Q: What does DFT-HSE06 give for F substituting for O complexed with Si substituting for Hf in monoclinic HfO2 (charge 0, spin 1/2, on the O site with 3 Hf at a mean 2.08 Å, about C1 symmetry, nucleus: F with 2 Hf at 2.07 to 2.19 Å, part of the defect, 2.54 Å from the atom with the most spin) (remark: in a test radical the isotropic part was over 25% off the all-electron value)?
A: The principal ¹⁹F hyperfine value (smallest in size) is 304 MHz, the principal ¹⁹F hyperfine value (middle in size) is 305 MHz, the principal ¹⁹F hyperfine value (largest in size) is 411 MHz and the core-polarization part of the isotropic ¹⁹F hyperfine coupling is -17.1 MHz.

Q: What does DFT-HSE06 give for F on O's site next to N on O's site in hexagonal La2O3 [P-3m1] (charge -1, spin 1/2, on the O site with 6 La at a mean 2.73 Å and the O site with 4 La at a mean 2.39 Å, about Cs symmetry, nucleus: F with 6 La at 2.73 to 2.87 Å and 5 O at 3.02 to 3.10 Å, part of the defect, 5.04 Å from the atom with the most spin) (remark: this charge is never the stable one; the defect's images may have set the spin's place; in a test radical the isotropic part was over 25% off the all-electron value)?
A: The principal ¹⁹F hyperfine value (smallest in size) is -2.79 MHz, the principal ¹⁹F hyperfine value (middle in size) is -3.15 MHz, the principal ¹⁹F hyperfine value (largest in size) is 4.62 MHz and the core-polarization part of the isotropic ¹⁹F hyperfine coupling is -0.21 MHz.